Calculated properties

LAK run on Pd3Li3Al2 (Pmm2) finished: density of electronic states g(E) within roughly 0.4 eV on either side of the Fermi level = 0.373 states/eV per atom
PBE run on orthorhombic MoB₄ (Immm, No. 71) finished: density of electronic states g(E) within roughly 0.4 eV on either side of the Fermi level = 0.103 states/eV per atom
TPSS run on tetragonal Mg₂Ag (I4/mmm, No. 139), Sn substitutional on Mg (Sn(Mg)), 1 in 18 (remark: doubtful) finished: density of electronic states g(E) within roughly 0.4 eV on either side of the Fermi level = 0.279 states/eV per atom
PBEsol run on C15b Laves phase CaMgNi₄, Ag substitutional on Mg (Ag(Mg)), 1 in 4 finished: density of electronic states g(E) within roughly 0.4 eV on either side of the Fermi level = 0.936 states/eV per atom
PBEsol run on trigonal Ge₃Si₂C (P3m1, No. 156), Al substitutional on Ge (Al(Ge)) (site 2 of 3), 16.7% Al finished: density of electronic states g(E) within roughly 0.4 eV on either side of the Fermi level = 0.162 states/eV per atom
PBEsol run on AlNbCSi (R3m) finished: density of electronic states g(E) within roughly 0.4 eV on either side of the Fermi level = 0.291 states/eV per atom
LDA run on orthorhombic W₂MoReS₈ (Pmm2, No. 25), Ta substitutional on W (Ta(W)) (site 1 of 2), 1 in 4 finished: density of electronic states g(E) within roughly 0.4 eV on either side of the Fermi level = 0.130 states/eV per atom
r²SCAN run on orthorhombic Ti₂VW₃N₆ (Imm2, No. 44) (remark: doubtful) finished: density of electronic states g(E) within roughly 0.4 eV on either side of the Fermi level = 0.202 states/eV per atom
PBEsol run on LiMgPt4 (P-6), neutral Pt-on-Mg antisite, 36-atom cell finished: density of electronic states g(E) within roughly 0.4 eV on either side of the Fermi level = 0.634 states/eV per atom
PBEsol+SOC run on orthorhombic HfTa₂C₃ (Immm, No. 71) finished: density of electronic states g(E) within roughly 0.4 eV on either side of the Fermi level = 0.285 states/eV per atom
PBE run on Co5Pd2 (R-3m) finished: density of electronic states g(E) within roughly 0.4 eV on either side of the Fermi level = 1.091 states/eV per atom, spin polarization near the Fermi level = -66.35 %, maximum atom-resolved spin moment = 1.863 Bohr magnetons
PBE run on tetragonal RhCo₃Ni₄Al₈ (P4/mmm, No. 123) finished: density of electronic states g(E) within roughly 0.4 eV on either side of the Fermi level = 0.513 states/eV per atom
PBE run on TiFe (Pm-3m) finished: density of electronic states g(E) within roughly 0.4 eV on either side of the Fermi level = 0.405 states/eV per atom
revPBE run on NbWS2Se2 (P-6m2), neutral W vacancy, 24-atom cell finished: density of electronic states g(E) within roughly 0.4 eV on either side of the Fermi level = 0.723 states/eV per atom
PBEsol run on α-MoB₂, neutral vacant B site (Va(B)), 24-atom cell finished: density of electronic states g(E) within roughly 0.4 eV on either side of the Fermi level = 0.449 states/eV per atom
r²SCAN run on trigonal Sn₃Si₅ (P3m1, No. 156), Mg substitutional on Si (Mg(Si)) (site 3 of 5), 1 in 20 finished: density of electronic states g(E) within roughly 0.4 eV on either side of the Fermi level = 0.120 states/eV per atom
r²SCAN run on trigonal Li (P-3m1, No. 164), Sc substitutional (Sc(Li)), 1 in 72 finished: density of electronic states g(E) within roughly 0.4 eV on either side of the Fermi level = 0.460 states/eV per atom
PBE run on monoclinic Pt₃Ni₅Si₈ (Pm, No. 6), Pd substitutional on Ni (Pd(Ni)) (site 2 of 5), 20% Pd finished: density of electronic states g(E) within roughly 0.4 eV on either side of the Fermi level = 0.299 states/eV per atom
r²SCAN run on cubic Hf₃InN₄ (Pm-3m, No. 221), Sc substitutional on Hf (Sc(Hf)), 1 in 24 (remark: doubtful) finished: density of electronic states g(E) within roughly 0.4 eV on either side of the Fermi level = 0.331 states/eV per atom
PBEsol run on CSi3 (R3m), As substituting for C, 1 in 7 (remark: doubtful) finished: density of electronic states g(E) within roughly 0.4 eV on either side of the Fermi level = 0.208 states/eV per atom
PBE run on orthorhombic Pd₂Zn (Pnma, No. 62) finished: density of electronic states g(E) within roughly 0.4 eV on either side of the Fermi level = 0.356 states/eV per atom
LDA run on rhombohedral Ta₃CN₂ (R32, No. 155), Bi substitutional on Ta (Bi(Ta)), 1 in 12 finished: density of electronic states g(E) within roughly 0.4 eV on either side of the Fermi level = 0.309 states/eV per atom
MS2 run on Mo3Ir (Pm-3n) finished: density of electronic states g(E) within roughly 0.4 eV on either side of the Fermi level = 1.110 states/eV per atom
LDA run on orthorhombic Mo₃ReS₈ (Pmm2, No. 25), Cl substitutional on S (Cl(S)) (site 1 of 4), 12.5% Cl finished: density of electronic states g(E) within roughly 0.4 eV on either side of the Fermi level = 0.433 states/eV per atom